cubic Si (space group Fd-3m, No. 227), Ca interstitial at the 90° Shockley partial dislocation, Burgers vector 1/6⟨112⟩, line along ⟨110⟩, glide plane (111), core structure: glide set, with the double-period reconstruction, one defect per 15.4 Å of line
functional: DFT (r2SCAN)
distance from Ca to its nearest atom (in the bulk, charge +2): 2.58 Å
Löwdin charge of Ca (in the bulk, charge +2): 1.78 e